* BaGaLiP2 (space group C2/m), (001) face, 8.3-Å-thick slab: GAM computed lowest direct bandgap 0.960 eV